Computed values

formula; space group; experiment; functional; remark; E_form [eV per atom]
InCu2; I4/mmm; InCu2 (η, P63/mmc): formation enthalpy -24 kJ/mol, or -0.0829 eV/atom; MACE-MPA-0 (machine-learned potential); -; 0.0
Sc3O4At; P4/mmm; -; HSE; -; -3.2
Hf8NiCo3; P4/mmm; -; r²SCAN; -; -0.3
BeRb4AsP; R3m; -; rSCAN; -; -0.5
RuSe4; C2/m; -; r²SCAN+rVV10; doubtful: it includes the strain energy of another functional's geometry; -0.2
AlIn3YN5; R3m; -; SevenNet-0 (machine-learned potential); -; -0.5
PtCuMnMg; F-43m; -; DFT-LDA; not the ground state; -0.1
Pb8S5SeTe2; P2/m; -; HSE; -; -0.5
Mo2Y5Se12; C2/m; -; r²SCAN; -; -1.5
AlZn4Hf5; P4/mmm; -; HSE; -; -0.2
Pb3Sn3Se5Te; P3m1; -; HSE; doubtful: it includes the strain energy of another functional's geometry; -0.5
CdZnAg2Pd4; P4/mmm; -; DFT-LDA; -; -0.3